1. Al₂BP₂As (P3m1): DFT (r2SCAN) m_e* 0.35 m_0
2. Cu₂ZnCdV₂O₈ (C2/m): DFT (LDA) (remark: doubtful) m_e* 7.33 m_0
3. Ba₂Ca₂SbTe₂Cl (I4/mmm): DFT (r2SCAN) (remark: doubtful) m_e* 0.40 m_0
4. Pb₃Hf₂TiO₉ (lead hafnium titanium oxide) (P3m1): DFT-PBEsol (remark: doubtful) m_e* 0.41 m_0
5. ScInF₄ (scandium indium fluoride) (C2/c): DFT (r2SCAN) (remark: doubtful) m_e* 2.31 m_0
6. intermetallic K₂CuBi (Cmcm): r²SCAN+D4 m_e* 0.22 m_0
7. AuAlS₂ (gold aluminum sulfide) (R-3m): DFT-PBEsol m_e* 0.30 m_0
8. Sr3Ti2SnO9 (P-3m1): DFT-PBEsol m_e* 1.16 m_0
9. K₄SnGeSe₂Te₂ (Pm): BEEF-vdW m_e* 0.39 m_0
10. Ga₂AlIn₂N₅ (gallium aluminum indium nitride) (R3m): HISS m_e* 0.23 m_0
11. Ga₃AlBAs₅ (Imm2): rev-vdW-DF2 m_e* 0.04 m_0
12. Zn3S2Te (P63mc): PBEsol+D3(BJ) m_e* 0.13 m_0
13. CaMgVI₆ (calcium magnesium vanadium iodide) (P312): r²SCAN+D3(BJ) (remark: doubtful) m_e* 2.93 m_0
14. intermetallic Sr₂MgBi₂ (Cmc2₁): DFT (r2SCAN) m_e* 0.09 m_0
15. CaY4Se7 (Cm): DFT-PBEsol m_e* 0.56 m_0
16. In2BP3 (I-4m2): DFT (r2SCAN) (remark: doubtful) m_e* 0.31 m_0